First-principles data

Sn$_{3}$S$_{3}$Se$_{2}$Te [P3m1, trigonal] | r²SCAN+D3(BJ) | N(E) within ~0.2 eV of E$_{F}$ 0.336 states/eV per atom
Rh$_{2}$CdPb$_{3}$ [Fmmm, orthorhombic] | LDA | N(E) within ~0.2 eV of E$_{F}$ 0.739 states/eV per atom
RuIr$_{2}$CuAl$_{4}$ [P4mm, tetragonal] | LDA (VWN) | N(E) within ~0.2 eV of E$_{F}$ 0.237 states/eV per atom
Pd$_{5}$PtAg$_{2}$ [P2/m, monoclinic] | r2SCAN | N(E) within ~0.2 eV of E$_{F}$ 1.326 states/eV per atom